When Cu₂HgGeTeS₃ (Cm, No. 8) is calculated with r2SCAN meta-GGA, the field gradient Vzz (Hg) is -11.3 ×10²¹ V/m² and the field gradient's asymmetry (Hg) is 0.74. We ran r2SCAN meta-GGA on Sc₂IrPt₃Ge₄ (P4̄m2, No. 115) and found that its field gradient Vzz (Ir) is -4.54 ×10²¹ V/m² and its field gradient's asymmetry (Ir) is 0.00. We ran r2SCAN meta-GGA on Y₂Os₂Ge₂B (C2/m, No. 12) and found that its field gradient Vzz (Os) is -9.05 ×10²¹ V/m², its field gradient's asymmetry (Os) is 0.86, its quadrupole coupling size (Os) is 188 MHz and its highest NQR line (Os) is 105 MHz. We ran r2SCAN meta-GGA on VPt₂Al₄ (R3̄m, No. 166) and found that its field gradient Vzz (Pt) is 3.45 ×10²¹ V/m² and its field gradient's asymmetry (Pt) is 0.00. We ran r²SCAN+U on Tl₂HgPuCl₆ (R3, No. 146) and found that its field gradient Vzz (Hg) is -0.36 ×10²¹ V/m², its field gradient's asymmetry (Hg) is 0.00, its quadrupole coupling size (Hg) is 3.38 MHz and its highest NQR line (Hg) is 1.69 MHz. We ran r2SCAN meta-GGA on Fe2RhPt (Cmmm) and found that its field gradient Vzz (Pt) is -6.39 ×10²¹ V/m² and its field gradient's asymmetry (Pt) is 0.49. We ran r2SCAN meta-GGA on TaNbPtAu (P4mm) and found that its field gradient Vzz (Pt) is -17.2 ×10²¹ V/m², its field gradient's asymmetry (Pt) is 0.00, its field gradient Vzz (Au) is -6.64 ×10²¹ V/m² and its field gradient's asymmetry (Au) is 0.00. We ran r2SCAN meta-GGA on Sr₂Ir₃Sn (R3̄m, No. 166) and found that its field gradient Vzz (Ir) is -18.1 ×10²¹ V/m² and its field gradient's asymmetry (Ir) is 0.05. We ran r2SCAN meta-GGA on MnNi₆Ir (P4/mmm, No. 123) and found that its field gradient Vzz (Ir) is 3.53 ×10²¹ V/m² and its field gradient's asymmetry (Ir) is 0.00. When K₂U₂NpS₆ (C2/m, No. 12) is calculated with r²SCAN+rVV10, the field gradient Vzz (K) is -1.39 ×10²¹ V/m², the field gradient's asymmetry (K) is 0.05, the quadrupole coupling size (K) is 2.02 MHz and the highest NQR line (K) is 1.01 MHz. We ran r2SCAN meta-GGA on W2RhPt (Pmm2) and found that its field gradient Vzz (Pt) is 16.8 ×10²¹ V/m² and its field gradient's asymmetry (Pt) is 0.17. We ran r²SCAN+rVV10 on AuBiSb₂ (C2/m, No. 12) and found that its field gradient Vzz (Au) is -14.7 ×10²¹ V/m², its field gradient's asymmetry (Au) is 0.47, its quadrupole coupling size (Au) is 194 MHz, its highest NQR line (Au) is 100 MHz and its field gradient's asymmetry (Bi) is 0.07. When La₂PtAg (P2₁/m, No. 11) is calculated with r2SCAN meta-GGA, the field gradient Vzz (Pt) is 12.1 ×10²¹ V/m² and the field gradient's asymmetry (Pt) is 0.53. We ran r2SCAN meta-GGA on LaMg₂AgAu₄ (R3̄m, No. 166) and found that its field gradient Vzz (Ag) is 0.30 ×10²¹ V/m². We ran r²SCAN+rVV10 on CsAuSe (Cmcm, No. 63) and found that its field gradient Vzz (Au) is -49.9 ×10²¹ V/m² and its field gradient's asymmetry (Au) is 0.13. We ran r2SCAN meta-GGA on ZrPt₂Au (I4/mmm, No. 139) and found that its field gradient Vzz (Au) is -16.8 ×10²¹ V/m², its field gradient's asymmetry (Au) is 0.00, its quadrupole coupling size (Au) is 222 MHz and its highest NQR line (Au) is 111 MHz.